{"formula": "TiCuAg", "sg": "I4mm", "xc": "PET-OMat-S (machine-learned potential)", "volume per atom [Å³ per atom]": 15.4}
{"formula": "CrPdFe4", "sg": "F-43m", "xc": "GGA-PBEsol", "remark": "doubtful: the cells may be in different spin or electronic states, so their differences needn't come from the stated change", "volume per atom [Å³ per atom]": 11.8}
{"formula": "GaVO4", "sg": "Cmcm", "xc": "PET-OMAD-S (machine-learned potential)", "volume per atom [Å³ per atom]": 11.5}
{"formula": "BeZnSi2Bi4", "sg": "I-4", "xc": "r2SCAN meta-GGA", "volume per atom [Å³ per atom]": 28.9}
{"formula": "Mg3Sc", "sg": "P63/mmc", "xc": "r2SCAN+SOC", "volume per atom [Å³ per atom]": 22.8}
{"formula": "InGaCdO4", "sg": "Imma", "xc": "GGA-PBEsol", "volume per atom [Å³ per atom]": 12.6}
{"formula": "K3ClBr2", "sg": "P-3m1", "case": "at 0.5 GPa", "xc": "r2SCAN meta-GGA", "volume per atom [Å³ per atom]": 33.4}
{"formula": "ScIn2S4Br", "sg": "C2/m", "xc": "PET-MAD-S 1.6 (machine-learned potential)", "volume per atom [Å³ per atom]": 22.8}
{"formula": "AcCuOTe", "sg": "P4/nmm", "xc": "vdW-DF2", "volume per atom [Å³ per atom]": 24.2}
{"formula": "KLiO", "sg": "F-43m", "xc": "r2SCAN meta-GGA", "volume per atom [Å³ per atom]": 16.3}
{"formula": "Ba2PbF6", "sg": "Immm", "case": "ε_biax = -0.8% in the (010) plane", "xc": "GGA-PBEsol", "volume per atom [Å³ per atom]": 18.4}
{"formula": "Ca2PtIn", "sg": "P4/mmm", "xc": "HSE06 hybrid DFT", "remark": "doubtful: it relaxed to a cell whose proportions differ from the given one's by over 8%", "volume per atom [Å³ per atom]": 25.2}
{"formula": "SrPtSb-type BaPtAs", "xc": "PET-MAD-S 1.6 (machine-learned potential)", "volume per atom [Å³ per atom]": 26.0}
{"formula": "Ti4TaPd3", "sg": "P4/mmm", "xc": "r2SCAN-L", "volume per atom [Å³ per atom]": 16.2}
{"formula": "V2CGe", "sg": "P6_3/mmc", "case": "P = 9 GPa", "xc": "MS-B86bl", "volume per atom [Å³ per atom]": 11.3}
{"formula": "AgAuCd2Ga2Te6", "sg": "P1", "xc": "BLYP", "volume per atom [Å³ per atom]": 36.1}